First-principles data

Free carriers (electrons) in CaSb2Te4 (R-3m, no. 166) was studied in r2SCAN+SOC (remark: The undoped crystal's own electrons and holes change the coefficient by 10 μV/K or more up to 10¹⁸ per cm³ at 600 K and up to 10¹⁹ at 900 K, and the second set's often at heavier doping and lower temperature too. Those values hang on the gap, and on giving electrons and holes the same relaxation time. r2SCAN usually makes a gap too narrow. HSE06 gives these bands a gap of 0.53 eV), where its maximum power factor divided by relaxation time at 300 K equals 3.1 ×10¹⁰ W/(m K² s), its maximum power factor divided by relaxation time at 600 K equals 10 ×10¹⁰ W/(m K² s) and its maximum power factor divided by relaxation time at 900 K equals 22 ×10¹⁰ W/(m K² s).
Within r2SCAN+SOC, Al4NiFe3 (P2/m, no. 10) is found to have an orbital moment of Ni with magnetisation in the [1 0 −0.16] direction of 0.007 Bohr magnetons.
The Gd_Cd defect in Cd3MgO4 (Pmmm, no. 47) (site 2t at 0.5 0.5 0.24) was studied in r2SCAN with HSE06 band edges (remark: further charges may be stable; Its formation energy is below zero at every Fermi level, so either the crystal takes up this defect in bulk, or a competing phase that would limit it isn't listed; 4f levels left out), where its trap level Et − Ev (0/+1) equals 1.28 eV.
monolayer BiOBr on NbSe2 was studied in r2SCAN+rVV10 with HSE06 band edges (remark: this method failed a lab check: a barrier's change between two contacts, against spectra), where its barrier height ΦBn equals 0.777 eV.
CoHfScSi2 (C2/m, no. 12) was studied in r2SCAN+SOC, where its orbital moment of Hf with magnetisation in the [1 0 0.19] direction equals -0.007 Bohr magnetons, its orbital moment of Co with magnetisation in the [1 0 0.19] direction equals 0.040 Bohr magnetons and its Hf orbital moment for magnetization along the b axis equals -0.009 Bohr magnetons.
NiHg2Cs2Br8 (C2/m, no. 12) was studied in HSE06, where its theoretical VBM–CBM gap equals 3.0 eV.
Within r²SCAN, InSm2Ge2 (P4/mbm, no. 127) is found to have a ΔE_hull of 0.0 meV/atom.
Within r2SCAN+rVV10, Ba8Rh2F (C2/m) is found to have a plasma frequency ωp of 1.76 eV, an rms band velocity at the Fermi level of 2.79 ×10⁵ m/s, a resistivity–mean free path product (ρλ) of 47.5 ×10⁻¹⁶ Ω m², a lowest Drude plasma frequency of 1.04 eV, a max. plasma freq. of 2.30 eV and an electrical resistivity times electron mean free path (ρ·λ) for transport along the best axis of 28.1 ×10⁻¹⁶ Ω m².
Within r2SCAN+SOC, NiFeZrSi2 (I-4m2, no. 119) is found to have an orbital moment of Zr with magnetisation in the [1 0 0.13] direction of -0.003 Bohr magnetons, an orbital moment of Fe with magnetisation in the [1 0 0.13] direction of 0.034 Bohr magnetons, a Zr orbital moment for magnetization along the b axis of 0.000 Bohr magnetons and a Fe orbital moment for magnetization along the b axis of 0.035 Bohr magnetons.
samarium oxide fluoride (Pnma, no. 62) was studied in r²SCAN, where its electron polaron mass equals 3.0 m0.
Sr2RhIrGe2 (Ibam) was studied in r2SCAN+rVV10, where its Vzz(Ir) equals 5.80 ×10²¹ V/m², its EFG asymmetry parameter η at the Ir site equals 0.54, its absolute value of the nuclear quadrupole coupling constant of iridium equals 114 MHz and its highest Ir NQR frequency equals 59.9 MHz.
Within r²SCAN, KNaAl2O9As2 (Pnma, no. 62) (at a temperature of 300 K) is found to have a median MFP of heat-carrying phonons of 1.1 nm.
Iridium-193 Mössbauer spectra of Tl2IrLiH6 (P-3m1, no. 164) was studied in r²SCAN, where its QS(Ir) equals -1.28 mm/s, its Vzz(Ir) equals -8.29 ×10²¹ V/m² and its EFG asymmetry parameter η at the Ir site equals 0.00.
Within r²SCAN, gold-197 Mössbauer spectra of Zn8Au2Mn (Immm, no. 71) is found to have a QS(Au) of 1.41 mm/s, a Vzz(Au) of 13.3 ×10²¹ V/m² and an EFG asymmetry parameter η at the Au site of 0.06.
an AlSb0.1875P0.8125/Al0.4375In0.5625P heterostructure grown on Al0.625Ga0.375As(001) was studied in HSE06+SOC (remark: the electron barrier from the first layer into the second and hole barrier from the first layer into the second missed their lab checks), where its CBM of the second layer relative to the first layer equals 0.346 eV.
The Li_Cd defect in CdMg2O3 (P-3m1, no. 164) (under the most favorable growth conditions for the defect) was studied in r2SCAN with HSE06 band edges, where its defect formation energy at mid-gap equals 0.15 eV.
Within HSE06, interstitial Cl at the NiSi(010)/Si(001) interface (areal density 1.69 × 10¹⁴ cm⁻²) (remark: another sort of site lies lower; a lone dopant may differ; an idealized interface; the same calculation in r2SCAN failed its lab check) is found to have a ΔE (interstitial in Si bulk minus main interface site) of 2.01 eV, a dopant energy on the Si lattice site in the second Si atomic layer from the interface, relative to the primary interface site of 0.05 eV and a relative energy of an interstitial in the bulk of NiSi (main interface site as zero) of 3.85 eV.
Within r2SCAN+SOC, Cm2SeF4 (R-3m, no. 166) is found to have a magnetic anisotropy energy density of -6.95 MJ/m³ and an E_MAE of -2.4 meV per magnetic atom.
Within r2SCAN+SOC, Mn2Pd4Pt3 (C2/m) is found to have an orbital moment of Mn with magnetisation in the [0.21 0 1] direction of 0.019 Bohr magnetons and a Mn orbital moment for magnetization along the b axis of 0.029 Bohr magnetons.
Within r²SCAN, iridium-193 Mössbauer spectra of GaIrMg3 (Pmmn, no. 59) is found to have a QS(Ir) of 1.62 mm/s, a Vzz(Ir) of 10.1 ×10²¹ V/m² and an EFG asymmetry parameter η at the Ir site of 0.49.
Sn2PtRh (P-3m1, no. 164) was studied in r²SCAN, where its light transmittance τv of a 10 nm layer equals 37 %.
tetragonal Pb2ZrTiO6(100) [perovskite (110)] with a hexagonal TaB2(0001) overlayer was studied in r2SCAN+rVV10 with HSE06 band edges (remark: this method failed a lab check: a barrier's change between two metals on one substrate), where its barrier height ΦBn equals 0.66 eV.
LuCrPoO6 (P-31c) was studied in r2SCAN+SOC, where its orbital moment of Cr with magnetisation in the [0.21 0 1] direction equals -0.028 Bohr magnetons.
Within r2SCAN+SOC, CuY3GeSe7 (P63, no. 173) is found to have a number density of carriers of each sign without doping at 600 K of 9.1e+13 cm^-3.